tetragonal MgBaAsF(100) slab (P4/nmm), film thickness 6.5 Å
functional: DFT-HSE06
avg. NN distance rNN: 2.550 angstrom
separation of the film's two opposite outermost atomic planes: 4.502 angstrom
shortest interatomic distance: 2.495 angstrom

monoclinic Cu2Ag5(100) slab (C2/m), film thickness 14.2 Å
functional: DFT-r2SCAN
avg. NN distance rNN: 2.643 angstrom
separation of the film's two opposite outermost atomic planes: 13.61 angstrom
shortest interatomic distance: 2.495 angstrom

tetragonal AlPd7Ge2(100) slab (I4/mmm), film thickness 4.0 Å
functional: DFT-r2SCAN
avg. NN distance rNN: 2.494 angstrom
separation of the film's two opposite outermost atomic planes: 3.179 angstrom
shortest interatomic distance: 2.435 angstrom

BaLaAu4, (11-20) film, about 7 Å thick (on the ordered crystal's own axes), with Ag for the outermost Au
functional: DFT-PBEsol
avg. NN distance rNN: 2.920 angstrom
thickness d from the bottommost to the topmost atom: 5.003 angstrom
separation between a replacement atom and the closest atom in the rest of the thin film: 2.832 angstrom